DFT results

[hybrid DFT (HSE06)] chalcopyrite ZnGeN₂(1 1 0) surface, 8.0 Å thick: electron affinity χ = 3.9 eV
[DFT (r2SCAN)] ScO₂ (C2/m), Mg-on-Sc substitution (Mg_Sc), 1 out of 8: ΔE_sub = 4.8 eV
[WC] K3ReC4N4O2 (P-1), B substituting for C (site 1 of 2), 1 in 8: cell spin magnetic moment = 1 μB, largest local magnetic moment (spin contribution) = 0.520 μB
[BEEF-vdW] ZrCo₂Ni₄(1 0 1) surface (I4/mmm), 3.7 Å thick: density of states within about 0.2 eV of the Fermi energy = 1.225 states/eV per atom, spin polarization near E_F = -65.69 %, largest local magnetic moment (spin contribution) = 1.696 μB
[DFT (PBEsol)] Ga₃AlN₃As (Pm), Sn-on-Ga substitution (Sn_Ga) (site 4 of 6), 1 out of 12: ΔE_sub = 1.0 eV
[DFT (PBEsol)] Heusler FeCo₂Ga, Al-on-Ga substitution (Al_Ga), 1 out of 8: density of states within about 0.4 eV of the Fermi energy = 0.477 states/eV per atom, spin polarization near E_F = -8.16 %, cell spin magnetic moment = 40.04 μB, largest local magnetic moment (spin contribution) = 2.781 μB
[hybrid DFT (HSE06)] CuWO₄(0 0 1) surface (P2₁/c), 5.3 Å thick (remark: not the ground state): electron affinity χ = 5.2 eV
[hybrid DFT (HSE06)] Si (P222₁), neutral Si vacancy (V_Si) (site 3 of 7), 72-atom simulation cell: theoretical maximum bandgap in the neighbourhood of the Fermi energy = 0.532 eV, theoretical electronic gap between occupied and empty levels = 0.532 eV; vs measured: undoped Si (phase not stated): band gap 1.12 eV (298 K, indirect, bulk)
[PET-OMat-S (machine-learned potential)] Cd₂HgS₂Se (Cmc2₁), Al-on-Hg substitution (Al_Hg), 1 out of 6: ΔE_sub = -1.6 eV
[DFT (PBEsol)] Zn₆S₅Se (C222), neutral S monovacancy (V_S) (site 3 of 3), pure-element reservoirs, 24-atom supercell: energy of formation = 3.7 eV
[OFR2] Ni2Se3 (R-3c), (10-11) surface, 10.0 Å film: density of states within about 0.2 eV of the Fermi energy = 0.595 states/eV per atom
[DFT (PBEsol)] CsNaPbF₆ (P312), neutral H interstitial defect (Hᵢ), pure-element reservoirs, 27-atom supercell: energy of formation = -0.4 eV